Simulation summary

the gas-phase reaction AsEt → As + Et was studied in PBE0-D3(BJ), where its As-C distance to the leaving ligand in the reactant equals 1.969 Å, its total Wiberg-Mayer bond order to the leaving ligand equals 1.01, its relaxed force constant of the bond that breaks equals 229 N/m, its Bader charge on the leaving ligand in the reactant equals -0.25 e and its electronic dissociation energy to unrelaxed fragments equals 263 kJ/mol. Within PBE0-D3(BJ), the gas-phase reaction AsMe2(vinyl) → AsMe2 + vinyl is found to have a As-C distance to the leaving ligand in the reactant of 1.940 Å, a total Wiberg-Mayer bond order to the leaving ligand of 0.96, a relaxed force constant of the bond that breaks of 267 N/m, a Bader charge on the leaving ligand in the reactant of -0.35 e and an electronic dissociation energy to unrelaxed fragments of 331 kJ/mol.